r2SCAN+rVV10 run on clean GaN(0001)-2×2 with Ga adatoms, reaction B(C2H5)3(g) → B(C2H5)2* + C2H5* (dissociative adsorption; B(C2H5)2 goes to the Ga adatom and C2H5 to the Ga rest atom) at an adatom and the nearest rest atom (bare Ga and bare Ga), 1.05 nm² cell finished: B-Ga distance at the transition state (a bond that the reaction forms) = 2.25 Å, C-Ga distance at the transition state (a bond that the reaction forms) = 2.13 Å, B-C distance at the transition state (a bond that the reaction breaks) = 2.00 Å, lower bound on the transition state's imaginary frequency = 502 cm-1